DFT results

DFT-PBEsol run on Cu₂HgSiS₄ (Pmn2₁, #31), Zr(Hg) center, 1 in 4 finished: substitutional energy = -1.41 eV
rev-vdW-DF2 run on ZnCoTe2O6 (P21/c) (remark: doubtful) finished: directionally averaged hole effective mass (harmonic mean) = 7.633 m₀
DFT-r2SCAN run on La₃Ru₂Cu₄(1 1 0) (C2/m, #12), 7.8 Å film finished: electron work function = 3.06 eV
DFT-r2SCAN run on ScPd₂Ag (P4/mmm, #123), Cu(Ag) center, 1 in 8 finished: density of electronic states g(E) within roughly 0.4 eV on either side of the Fermi level = 0.472 states/eV per atom
PET-OMat-S (machine-learned potential) run on La₂H₅(1 1 0) (I4₁/amd, #141), 5.8 Å film finished: surface energy σ = 0.74 J/m²
MS-PBEl run on In3NAsSb (Cm) (remark: doubtful: it includes the strain energy of another functional's geometry) finished: ΔH_f = 0.09 eV/atom
DFT-HSE06 run on NaCoF₃(1 0 0) (Pnma, #62), 11.2 Å film (remark: not the ground state) finished: surface energy σ = 0.53 J/m²
DFT-PBEsol run on Y₂O₂Te (I4/mmm, #139), neutral Hᵢ center, 25-atom cell, from the pure elements finished: E_form = 1.15 eV
DFT-HSE06 run on VO₂ (P-1, #2) finished: magnetization M = 0.33 μ_B/atom
DFT-r2SCAN run on Pt₂NiCu₉(0001) (P-3m1, #164), 18.8 Å film finished: electron work function = 4.98 eV
DFT-r2SCAN run on ilmenite-type ZnSiO3 (R-3), Cd substituting for Si, 1 in 14 finished: total magnetization of the cell = 2 μB, largest local spin magnetic moment μ_spin = 0.225 μB
r2SCAN+D3(BJ) run on Na₂ZrCl₆ (R-3, #148), free-standing 2D crystal, 2 layers (remark: doubtful: the result may have an error that comes from the set-up or the analysis) finished: electron effective mass m* = 2.78 m₀